DFT results

## Hg2SnSe4 (I-4, No. 82)
r²SCAN + spin-orbit coupling results
remark: The undoped crystal's own electrons and holes change the coefficient by 10 μV/K or more up to 10¹⁸ per cm³ at 600 K and up to 10¹⁹ at 900 K, and the second set's often at heavier doping and lower temperature too. Those values, of which some even have their sign reversed, hang on the gap, and on giving electrons and holes the same relaxation time. r2SCAN usually makes a gap too narrow. HSE06 gives these bands a gap of 0.91 eV
undoped carriers of each sign (300 K): 1.8e+14 per cm³
undoped carriers of each sign (600 K): 8.5e+16 per cm³
undoped carriers of each sign (900 K): 9.7e+17 per cm³

## LiAlB14 (Imma)
HSE06 + spin-orbit coupling results
undoped carriers of each sign (900 K): 6e+14 per cm³

## Ge2SeS (R3m, No. 160)
r²SCAN + spin-orbit coupling results
remark: The undoped crystal's own electrons and holes change the coefficient by 10 μV/K or more up to 10¹⁹ per cm³ at 600 K and up to 10²⁰ at 900 K, and the second set's often at heavier doping and lower temperature too. Those values, of which some even have their sign reversed, hang on the gap, and on giving electrons and holes the same relaxation time. r2SCAN usually makes a gap too narrow. HSE06 gives these bands a gap of 0.64 eV
undoped carriers of each sign (300 K): 1.7e+16 per cm³
undoped carriers of each sign (600 K): 1.9e+18 per cm³
undoped carriers of each sign (900 K): 1.2e+19 per cm³

## LaPdP (P63/mmc, No. 194)
HSE06 + spin-orbit coupling results
undoped carriers of each sign (300 K): 3.5e+20 per cm³
undoped carriers of each sign (600 K): 3.9e+20 per cm³
undoped carriers of each sign (900 K): 4.5e+20 per cm³

## Al2AsP (I-42d, No. 122)
r²SCAN + spin-orbit coupling results
undoped carriers of each sign (900 K): 1.5e+15 per cm³

## Ca3Ir(CN)3 (P63/m, No. 176)
r²SCAN + spin-orbit coupling results
remark: The undoped crystal's own electrons and holes change the coefficient by 10 μV/K or more up to 10¹⁸ per cm³ at 600 K and up to 10¹⁹ at 900 K, and the second set's often at heavier doping and lower temperature too. Those values, of which some even have their sign reversed, hang on the gap, and on giving electrons and holes the same relaxation time. r2SCAN usually makes a gap too narrow. HSE06 gives these bands a gap of 1.43 eV
undoped carriers of each sign (600 K): 3.4e+16 per cm³
undoped carriers of each sign (900 K): 1.3e+18 per cm³

## Cu2CdSnTeSe3 (Cm, No. 8)
r²SCAN + spin-orbit coupling results
remark: The undoped crystal's own electrons and holes change the coefficient by 10 μV/K or more up to 10¹⁹ per cm³ at 300 K, up to 10²⁰ at 600 K and up to 10²⁰ at 900 K, and the second set's often at heavier doping and lower temperature too. Those values, of which some even have their sign reversed, hang on the gap, and on giving electrons and holes the same relaxation time. r2SCAN usually makes a gap too narrow. HSE06 gives these bands a gap of 0.53 eV
undoped carriers of each sign (300 K): 1.1e+18 per cm³
undoped carriers of each sign (600 K): 6.1e+18 per cm³
undoped carriers of each sign (900 K): 2e+19 per cm³

## AgHg2InTe4 (I-42m, No. 121)
HSE06 + spin-orbit coupling results
undoped carriers of each sign (300 K): 1e+16 per cm³
undoped carriers of each sign (600 K): 3.7e+17 per cm³
undoped carriers of each sign (900 K): 1.7e+18 per cm³

## CuS2F (C2221, No. 20)
HSE06 + spin-orbit coupling results
undoped carriers of each sign (300 K): 5.3e+20 per cm³
undoped carriers of each sign (600 K): 5.5e+20 per cm³
undoped carriers of each sign (900 K): 5.9e+20 per cm³

## LaBi (lanthanum bismuthide) (Fm-3m, No. 225)
r²SCAN + spin-orbit coupling results
remark: The undoped crystal's own electrons and holes change the coefficient by 10 μV/K or more up to 10²⁰ per cm³ at 300 K, up to 10²⁰ at 600 K and up to 10²¹ at 900 K, and the second set's often at heavier doping and lower temperature too. Those values, of which some even have their sign reversed, hang on the overlap, and on giving electrons and holes the same relaxation time. r2SCAN can close a real gap. HSE06 gives these bands no gap
undoped carriers of each sign (300 K): 2.7e+20 per cm³
undoped carriers of each sign (600 K): 3e+20 per cm³
undoped carriers of each sign (900 K): 3.4e+20 per cm³

## BaPtGe (P213, No. 198)
r²SCAN + spin-orbit coupling results
remark: The undoped crystal's own electrons and holes change the coefficient by 10 μV/K or more up to 10²¹ per cm³ at 300 K, up to 10²¹ at 600 K and up to 10²¹ at 900 K, and the second set's often at heavier doping and lower temperature too. Those values hang on the overlap, and on giving electrons and holes the same relaxation time. HSE06 gives these bands no gap
undoped carriers of each sign (300 K): 1e+21 per cm³
undoped carriers of each sign (600 K): 1e+21 per cm³
undoped carriers of each sign (900 K): 1.1e+21 per cm³

## Ca6Ge2O (Fm-3m)
HSE06 + spin-orbit coupling results
undoped carriers of each sign (600 K): 4.9e+16 per cm³
undoped carriers of each sign (900 K): 1.3e+18 per cm³

## Sr3InP3 (Pnma, No. 62)
r²SCAN + spin-orbit coupling results
remark: The undoped crystal's own electrons and holes change the coefficient by 10 μV/K or more up to 10¹⁸ per cm³ at 900 K, and the second set's often at heavier doping and lower temperature too. Those values hang on the gap, and on giving electrons and holes the same relaxation time. r2SCAN usually makes a gap too narrow. HSE06 gives these bands a gap of 1.42 eV
undoped carriers of each sign (600 K): 1.5e+15 per cm³
undoped carriers of each sign (900 K): 1.1e+17 per cm³

## Sb2OSe2 (C2/m, No. 12)
HSE06 + spin-orbit coupling results
undoped carriers of each sign (900 K): 7.9e+16 per cm³

## TaPtTe5 (Cmcm, No. 63)
r²SCAN + spin-orbit coupling results
remark: The undoped crystal's own electrons and holes change the coefficient by 10 μV/K or more up to 10²¹ per cm³ at 300 K, up to 10²¹ at 600 K and up to 10²¹ at 900 K, and the second set's often at heavier doping and lower temperature too. Those values, of which some even have their sign reversed, hang on the overlap, and on giving electrons and holes the same relaxation time. r2SCAN can close a real gap
undoped carriers of each sign (300 K): 2.4e+21 per cm³
undoped carriers of each sign (600 K): 2.4e+21 per cm³
undoped carriers of each sign (900 K): 2.5e+21 per cm³

## CdZnSi2As4 (I-4)
r²SCAN + spin-orbit coupling results
undoped carriers of each sign (900 K): 1.5e+16 per cm³

## Ca2Pd3Ge (R-3m)
r²SCAN + spin-orbit coupling results
remark: The undoped crystal's own electrons and holes change the coefficient by 10 μV/K or more up to 10²¹ per cm³ at 300 K, up to 10²¹ at 600 K and up to 10²¹ at 900 K, and the second set's often at heavier doping and lower temperature too. Those values, of which some even have their sign reversed, hang on the overlap, and on giving electrons and holes the same relaxation time
undoped carriers of each sign (300 K): 1.7e+21 per cm³
undoped carriers of each sign (600 K): 1.8e+21 per cm³
undoped carriers of each sign (900 K): 2e+21 per cm³

## Cu3P (cuprous phosphide) (P63cm, No. 185)
r²SCAN + spin-orbit coupling results
remark: The undoped crystal's own electrons and holes change the coefficient by 10 μV/K or more up to 10²¹ per cm³ at 300 K, up to 10²¹ at 600 K and up to 10²¹ at 900 K, and the second set's often at heavier doping and lower temperature too. Those values hang on the overlap, and on giving electrons and holes the same relaxation time. r2SCAN can close a real gap
undoped carriers of each sign (300 K): 3.2e+20 per cm³
undoped carriers of each sign (600 K): 3.9e+20 per cm³
undoped carriers of each sign (900 K): 5.2e+20 per cm³

## Bi2Te3 (bismuth(III) telluride) (Fmm2, No. 42)
r²SCAN + spin-orbit coupling results
remark: The undoped crystal's own electrons and holes change the coefficient by 10 μV/K or more up to 10¹⁹ per cm³ at 300 K, up to 10²⁰ at 600 K and up to 10²⁰ at 900 K, and the second set's often at heavier doping and lower temperature too. Those values, of which some even have their sign reversed, hang on the gap, and on giving electrons and holes the same relaxation time. r2SCAN usually makes a gap too narrow. HSE06 gives these bands a gap of 0.18 eV
undoped carriers of each sign (300 K): 1e+18 per cm³
undoped carriers of each sign (600 K): 1.3e+19 per cm³
undoped carriers of each sign (900 K): 3.9e+19 per cm³

## Sr2Ag2ZrS5 (C2/m)
r²SCAN + spin-orbit coupling results
remark: The undoped crystal's own electrons and holes change the coefficient by 10 μV/K or more up to 10¹⁸ per cm³ at 600 K and up to 10¹⁹ at 900 K, and the second set's often at heavier doping and lower temperature too. Those values, of which some even have their sign reversed, hang on the gap, and on giving electrons and holes the same relaxation time. r2SCAN usually makes a gap too narrow. HSE06 gives these bands a gap of 1.16 eV
undoped carriers of each sign (300 K): 1.4e+14 per cm³
undoped carriers of each sign (600 K): 1.7e+17 per cm³
undoped carriers of each sign (900 K): 2.5e+18 per cm³

## HfTiS4 (C2/m, No. 12)
r²SCAN + spin-orbit coupling results
remark: The undoped crystal's own electrons and holes change the coefficient by 10 μV/K or more up to 10¹⁸ per cm³ at 600 K and up to 10¹⁹ at 900 K, and the second set's often at heavier doping and lower temperature too. Those values hang on the gap, and on giving electrons and holes the same relaxation time. r2SCAN usually makes a gap too narrow. HSE06 gives these bands a gap of 1.09 eV
undoped carriers of each sign (300 K): 1.3e+15 per cm³
undoped carriers of each sign (600 K): 9.3e+17 per cm³
undoped carriers of each sign (900 K): 1.1e+19 per cm³

## BiInS (C2/m, No. 12)
HSE06 + spin-orbit coupling results
undoped carriers of each sign (300 K): 2.4e+15 per cm³
undoped carriers of each sign (600 K): 4.4e+17 per cm³
undoped carriers of each sign (900 K): 3.4e+18 per cm³

## ThSe3 (thorium triselenide) (P21/m, No. 11)
r²SCAN + spin-orbit coupling results
remark: The undoped crystal's own electrons and holes change the coefficient by 10 μV/K or more up to 10¹⁸ per cm³ at 900 K, and the second set's often at heavier doping and lower temperature too. Those values hang on the gap, and on giving electrons and holes the same relaxation time. r2SCAN usually makes a gap too narrow. HSE06 gives these bands a gap of 2.04 eV
undoped carriers of each sign (900 K): 5.6e+16 per cm³

## cubic boron arsenide
r²SCAN + spin-orbit coupling results
undoped carriers of each sign (900 K): 2.6e+16 per cm³